DFT results

Compound, Space group, Case, Method, Result
trigonal Sn₂SrSb₂As₄, P3m1, -, r2SCAN meta-GGA, density 5.90 g cm⁻³; E_hull (compound itself excluded from the hull) 22 meV atom⁻¹; cohesive energy (E_coh) 3.11 eV per atom; DOS at the Fermi level 0.05 per eV per atom
full-Heusler TiFe₂Si, -, spin polarisation off, r2SCAN meta-GGA, volume 11 A^3/atom
tetragonal U₂BaO₇, I4/mmm, -, r²SCAN+U, shear modulus μ 41 GPa; modulus of elasticity 100 GPa
orthorhombic Al₂MnCaO₆, P2₁2₁2₁, -, r²SCAN+U, calculated bandgap 2.8 eV
stannite SnCdCu₂S₄, -, -, r²SCANh, net spin moment 0.0 μB/atom
MoMn3AlAs4, Cm, -, r²SCAN+rVV10, ΔHf -0.2 eV per atom
GeSb2Se7, R-3m, -, r²SCAN+rVV10, ΔHf 0.0 eV per atom
orthorhombic BeLi₄SiO₂N₂, Pmmn, -, r2SCAN meta-GGA, density 2.12 g cm⁻³; cohesive energy (E_coh) 4.69 eV per atom
monoclinic AlSc₂LaSrBaO₈, Pc, temperature: 300, "Boltzmann equation in PET-MAD, on a structure that the potential relaxed and DFT didn't", "wave-like tunneling fraction of κL at 300 K from the Boltzmann transport equation with a machine learning potential 31.00 %; proportion of heat-carrying phonon scattering due to 4-phonon interactions at 300 K (Peierls-Boltzmann equation, machine-learning force field) 9.0 %; Λ at κ_cum/κL = 0.5 (MLP-based phonon BTE, 300 K) 14.1 nm; a-axis lattice thermal conductivity at 300 K (BTE, machine-learned potential) 1.81 W/(m K); lattice thermal conductivity κb at 300 K from BTE calculations with an ML potential 1.95 W/(m K); c-axis lattice thermal conductivity at 300 K from the Boltzmann transport equation with a machine-learned potential 2.66 W/(m K)"
tetragonal AuCa₆O₈, I4/mmm, -, r2SCAN meta-GGA, calculated bandgap 0.8 eV
monoclinic Zn₂O, P2₁, -, r2SCAN meta-GGA, net spin moment 0.0 μB/atom
monoclinic Os₂LaNa₃Si₂O₁₂, C2, -, HSE06 hybrid DFT, volume 11 A^3/atom